Simulation summary

crystal  space group  case  theory  remark  result
orthorhombic RuB2  -  -  PBEsol+DMFT  -  largest lasting moment of a d shell in the paramagnet 0.000 μB; largest instantaneous moment of a d shell 1.505 μB; mass enhancement of the quasiparticles 1.074
PtNi3  P63/mmc, No. 194  -  PBEsol+DMFT  -  largest lasting moment of a d shell in the paramagnet 0.360 μB; largest instantaneous moment of a d shell 1.060 μB; mass enhancement of the quasiparticles 2.080
Fe4Ni2AlGa  P-4m2, No. 115  superlattice, 1/1 stacking  PBEsol+DMFT  -  largest lasting moment of a d shell in the paramagnet 2.364 μB; largest instantaneous moment of a d shell 2.635 μB
Co4Fe2AlGa  Pmmn, No. 59  superlattice, 2/2 stacking  PBEsol+DMFT  -  largest lasting moment of a d shell in the paramagnet 2.564 μB; largest instantaneous moment of a d shell 2.774 μB
TiGeO4  P21  2 + 2 superlattice  PBEsol+DMFT  -  largest lasting moment of a d shell in the paramagnet 0.025 μB; largest instantaneous moment of a d shell 1.199 μB
CuNiAlB2  Cmmm, No. 65  superlattice, 1/1 stacking  PBEsol+DMFT  -  largest lasting moment of a d shell in the paramagnet 0.001 μB; largest instantaneous moment of a d shell 1.006 μB; mass enhancement of the quasiparticles 1.077
FeCo2Pt2Pd3  P4/nmm, No. 129  superlattice, 2/2 stacking  PBEsol+DMFT  -  largest lasting moment of a d shell in the paramagnet 2.774 μB; largest instantaneous moment of a d shell 2.940 μB
CdCoNiIn  F-43m  -  PBEsol+DMFT  not the ground state  largest lasting moment of a d shell in the paramagnet 0.537 μB; largest instantaneous moment of a d shell 1.438 μB; mass enhancement of the quasiparticles 1.855
VMoWSi3C6  P3m1, No. 156  superlattice, 1/1 stacking  PBEsol+DMFT  -  largest lasting moment of a d shell in the paramagnet 0.166 μB; largest instantaneous moment of a d shell 1.744 μB; mass enhancement of the quasiparticles 1.098
BaNiS3  P63/mmc  -  PBEsol+DMFT  -  largest lasting moment of a d shell in the paramagnet 0.014 μB; largest instantaneous moment of a d shell 1.103 μB
Cs2NiRhS4  P2/m, No. 10  superlattice, 1/1 stacking  PBEsol+DMFT  -  largest lasting moment of a d shell in the paramagnet 0.680 μB; largest instantaneous moment of a d shell 1.210 μB; mass enhancement of the quasiparticles 2.203
CoNiPt2  Pmmm, No. 47  superlattice, 4/4 stacking  PBEsol+DMFT  -  largest lasting moment of a d shell in the paramagnet 1.231 μB; largest instantaneous moment of a d shell 1.788 μB; mass enhancement of the quasiparticles 2.293
ZrTiCo4  F-43m, No. 216  -  PBEsol+DMFT  -  largest lasting moment of a d shell in the paramagnet 0.227 μB; largest instantaneous moment of a d shell 1.634 μB; mass enhancement of the quasiparticles 1.394
CaRhGeN  P4/nmm, No. 129  -  PBEsol+DMFT  -  largest lasting moment of a d shell in the paramagnet 0.028 μB; largest instantaneous moment of a d shell 1.097 μB; mass enhancement of the quasiparticles 1.043
Cr6CoRh  Pm-3, No. 200  superlattice, 1/1 stacking  PBEsol+DMFT  -  largest lasting moment of a d shell in the paramagnet 0.407 μB; largest instantaneous moment of a d shell 2.032 μB; mass enhancement of the quasiparticles 1.471
CsCl-type RhIn  Pm-3m, No. 221  -  PBEsol+DMFT  -  largest lasting moment of a d shell in the paramagnet 0.082 μB; largest instantaneous moment of a d shell 1.143 μB; mass enhancement of the quasiparticles 1.146
TaIrRhZn  I-4m2, No. 119  -  PBEsol+DMFT  -  largest lasting moment of a d shell in the paramagnet 0.048 μB; largest instantaneous moment of a d shell 1.188 μB; mass enhancement of the quasiparticles 1.029
FeNi4  I4/m, No. 87  -  PBEsol+DMFT  -  largest lasting moment of a d shell in the paramagnet 2.387 μB; largest instantaneous moment of a d shell 2.664 μB
Ti2Al2N  R-3m, No. 166  -  PBEsol+DMFT  -  largest lasting moment of a d shell in the paramagnet 0.119 μB; largest instantaneous moment of a d shell 1.553 μB; mass enhancement of the quasiparticles 1.133
TiW  Pm-3m, No. 221  -  PBEsol+DMFT  -  largest lasting moment of a d shell in the paramagnet 0.173 μB; largest instantaneous moment of a d shell 1.601 μB; mass enhancement of the quasiparticles 1.081
MoWCo8Pt2  P-4m2, No. 115  superlattice, 1/1 stacking  PBEsol+DMFT  -  largest lasting moment of a d shell in the paramagnet 0.565 μB; largest instantaneous moment of a d shell 1.819 μB; mass enhancement of the quasiparticles 1.772
A15 V3Pt  Pm-3n, No. 223  -  PBEsol+DMFT  -  largest lasting moment of a d shell in the paramagnet 0.325 μB; largest instantaneous moment of a d shell 1.910 μB; mass enhancement of the quasiparticles 1.335
MoW3  Immm, No. 71  -  PBEsol+DMFT  -  largest lasting moment of a d shell in the paramagnet 0.050 μB; largest instantaneous moment of a d shell 1.714 μB; mass enhancement of the quasiparticles 1.027
MnP-type PdSi  -  -  PBEsol+DMFT  -  largest lasting moment of a d shell in the paramagnet 0.000 μB; largest instantaneous moment of a d shell 0.779 μB; mass enhancement of the quasiparticles 1.012
TiCr2  Fd-3m, No. 227  -  PBEsol+DMFT  -  largest lasting moment of a d shell in the paramagnet 0.102 μB; largest instantaneous moment of a d shell 1.992 μB; mass enhancement of the quasiparticles 1.225
CoNiGa2  P4/mmm, No. 123  superlattice, 1/1 stacking  PBEsol+DMFT  -  largest lasting moment of a d shell in the paramagnet 0.186 μB; largest instantaneous moment of a d shell 1.376 μB; mass enhancement of the quasiparticles 1.350
LaYFe2C4  P1, No. 1  superlattice, 1/1 stacking  PBEsol+DMFT  -  largest lasting moment of a d shell in the paramagnet 0.653 μB; largest instantaneous moment of a d shell 1.860 μB; mass enhancement of the quasiparticles 1.712
AgCuAuBr4  I-4, No. 82  -  PBEsol+DMFT  -  largest lasting moment of a d shell in the paramagnet 0.004 μB; largest instantaneous moment of a d shell 0.162 μB; mass enhancement of the quasiparticles 1.000
CoPd3  P63/mmc, No. 194  -  PBEsol+DMFT  -  largest lasting moment of a d shell in the paramagnet 1.874 μB; largest instantaneous moment of a d shell 2.015 μB
Ti2SnP  P63/mmc  -  PBEsol+DMFT  -  largest lasting moment of a d shell in the paramagnet 0.146 μB; largest instantaneous moment of a d shell 1.643 μB; mass enhancement of the quasiparticles 1.176
MnCu2Ag2ZnAl2  P4/mmm  2 + 2 superlattice  PBEsol+DMFT  -  largest lasting moment of a d shell in the paramagnet 3.357 μB; largest instantaneous moment of a d shell 3.519 μB
SrFeO2  Cmcm, No. 63  -  PBEsol+DMFT  -  largest lasting moment of a d shell in the paramagnet 3.820 μB; largest instantaneous moment of a d shell 3.858 μB